DFT-PBEsol gives Mg2ZnO3 (Immm) an average volume per atom of 9.5 Å^3/atom. rSCAN predicts that B4SbN3 (P-43m) has an electronic density of states near the Fermi level (within about 0.2 eV) of 0.066 states/eV per atom. SevenNet-l3i5 (machine-learned potential) predicts that orthorhombic Mn$_{2}$GaB$_{2}$ (manganese gallium boride) (Cmmm) (remark: without LO-TO splitting) has an ω$_{max}$(Γ) of 818 1/cm. MACE-MPA-0 (machine-learned potential) predicts that trigonal Sc$_{3}$YIn$_{2}$Ga$_{3}$N$_{9}$ (P31m) has an average volume per atom of 11.5 Å^3/atom. PW91 gives orthorhombic intermetallic MnFePt$_{2}$ (Pmmm) (remark: not the ground state) an electronic density of states near the Fermi level (within about 0.2 eV) of 0.742 states/eV per atom, a mean Fermi velocity ⟨v$_{F}$⟩ of 3.864 10⁵ m/s, a spin polarisation near the Fermi level of -47.71 % and a largest atomic spin magnetic moment of 3.868 μB. DFT-PBE predicts that orthorhombic TiNb$_{2}$N$_{3}$ (titanium niobium nitride) (Immm) has an incompressibility of 298 GPa. DFT-PBEsol gives monoclinic TaTiV$_{2}$O$_{8}$ (tantalum titanium vanadium oxide) (Cm) ((001) in-plane biaxial strain of -1%) a largest atomic spin magnetic moment of 1.020 μB, an E$_{strained}$ − E$_{unstrained}$ of 2.743 meV per atom and an avg. in-plane stress (+ = tension) of -3.726 GPa. rVV10 predicts that trigonal Sc$_{2}$Ge$_{2}$Te$_{5}$ (P$\bar{3}$m1) has an elastic stiffness c13 of 20.49 GPa, an elastic stiffness c33 of 54.99 GPa and an elastic stiffness c44 of 16.96 GPa. PBEsol+D3(BJ) gives monoclinic Zn$_{2}$InAl$_{3}$O$_{8}$ (zinc indium aluminum oxide) (Cm) (-1% strain applied along the [100] axis) a calculated bandgap of 2.34 eV. SevenNet-l3i5 (machine-learned potential) gives monoclinic BaCdOSe (Pm) an E$_{f}$ of -1.53 eV atom⁻¹. DFT-r2SCAN predicts that a sheet of GeS (remark: doubtful: it relaxed to a cell whose proportions differ from the given one's by over 8%) has an ionization potential (IP) of 5.35 eV. rev-vdW-DF2 predicts that monoclinic AlB$_{5}$N$_{6}$ (Pm) has a lattice parameter along the a axis of 6.391 Å, a b-axis lattice constant of 2.587 Å, a c lattice constant of 6.911 Å, a volumetric mass density of 2.479 g/cm³, an average nearest-neighbour interatomic distance of 1.468 Å and a lattice angle β of the conventional cell of 104.6 degrees.